First-principles data

layered lithium iron(III) oxide was studied in r2SCAN, where its largest local moment equals 3.88 μ_B, its net magnetization equals 0.00 T and its E(lowest non-FM order) − E(FM) equals -14 meV per magnetic atom. Experiment gives LiFeO2 (tetragonal, I41/amd) an ordered moment of 4.5 μB (for Fe, 77 K). MnH₃AsO₆ [P1] was studied in r2SCAN+rVV10, where its largest local moment equals 2.40 μ_B, its net magnetization equals 0.00 T and its E(lowest non-FM order) − E(FM) equals -1 meV per magnetic atom. Within r2SCAN, Li₄MnRh₆P₆ [Im3̄m] is found to have a largest local moment of 3.06 μ_B, a net magnetization of 0.00 T, a magnitude of the spin polarization at the Fermi level of 0.0 % and an E(lowest non-FM order) − E(FM) of -49 meV per magnetic atom. BaLaCd2Ge2 [P-3m1] was studied in r2SCAN, where its largest local moment equals 0.05 μ_B, its net magnetization equals 0.02 T and its magnitude of the spin polarization at the Fermi level equals 8 %. Sr2TaTcO6 [Fm-3m] was studied in r2SCAN, where its largest local moment equals 1.23 μ_B, its net magnetization equals 0.18 T, its magnitude of the spin polarization at the Fermi level equals 100 % and its E(lowest non-FM order) − E(FM) equals 119 meV per magnetic atom. Within r2SCAN+U, LiMnBr3 [R-3] is found to have a largest local moment of 4.56 μ_B, a net magnetization of 0.00 T and an E(lowest non-FM order) − E(FM) of -1 meV per magnetic atom. Li2Ni2MoO5 [P-1] was studied in r2SCAN+U, where its largest local moment equals 1.68 μ_B, its net magnetization equals 0.25 T and its E(lowest non-FM order) − E(FM) equals -30 meV per magnetic atom. Ca2LaPd [Pnma] was studied in r2SCAN, where its largest local moment equals 0.08 μ_B, its net magnetization equals 0.04 T, its magnitude of the spin polarization at the Fermi level equals 9 % and its E(lowest non-FM order) − E(FM) equals 8 meV per magnetic atom. Within r2SCAN, Ba₂TiMoO₆ [Fm3̄m] is found to have a largest local moment of 0.82 μ_B, a net magnetization of 0.00 T, a magnitude of the spin polarization at the Fermi level of 0.0 % and an E(lowest non-FM order) − E(FM) of -79.2 meV per magnetic atom. Within r2SCAN+rVV10, europium ditelluride [I4/mmm] (remark: the magnetic order is undecided) is found to have a largest local moment of 6.67 μ_B, a net magnetization of 0.81 T, a magnitude of the spin polarization at the Fermi level of 76 % and an E(lowest non-FM order) − E(FM) of 1 meV per magnetic atom. Sc2RhBr2 [P-3m1] was studied in r2SCAN+rVV10, where its largest local moment equals 0.12 μ_B, its net magnetization equals 0.05 T, its magnitude of the spin polarization at the Fermi level equals 44 % and its E(lowest non-FM order) − E(FM) equals 8 meV per magnetic atom. Within r2SCAN, CaNiAs [P6₃/mmc] (remark: the magnetic order is undecided) is found to have a largest local moment of 0.17 μ_B, a net magnetization of 0.04 T, a magnitude of the spin polarization at the Fermi level of 31 % and an E(lowest non-FM order) − E(FM) of 2 meV per magnetic atom.